Simulation summary

Compound; Case; Functional; Remark; Energy of the heaped or upright form less the flat-lying form [eV]
a 2-atom Mo cluster on α-cristobalite SiO2(101) with 4.9 F per nm²; unreacted with the surface; r²SCAN+rVV10; this method missed its lab check; 0.12
Ir_6 on TiN(111) whose next N layer is fully replaced by O; before reaction with the surface; DFT (PBEsol); "the same calculation in r2SCAN+rVV10 missed its lab check; an idealized termination"; -1.73
α-Al2O3(0001)-supported Sb_2 cluster (bare support); before reaction with the surface; DFT (PBEsol); "the same calculation in r2SCAN+rVV10 missed its lab check; the heaped form may be barely stable, or a saddle; the flat form isn't level"; 0.85
Mo_3 cluster supported on a MoS2 monolayer; before reaction with the surface; rev-vdW-DF2; "the same calculation in r2SCAN+rVV10 missed its lab check; the flat form isn't level"; 0.14